Simulation summary

Ca2Pd2Bi (space group C2/c), (100) surface, 9.7 Å film; r2SCAN+SOC (remark: doubtful: it includes the strain energy of another functional's geometry); surface energy: 0.8 J/m²
ScAu2Zn(110) slab (space group Fm-3m), 4.6 Å film; optPBE-vdW (remark: doubtful: it includes the strain energy of another functional's geometry); surface energy: 1.0 J/m²
YHf2Rh3 (space group P4/mmm), (110) surface, 9.1 Å film; DFT-r2SCAN; surface energy: 1.5 J/m²
YAgSnTe3(010) slab (space group P2_1/m), 8.5 Å film; vdW-DF2 (remark: doubtful: it includes the strain energy of another functional's geometry); surface energy: 0.3 J/m²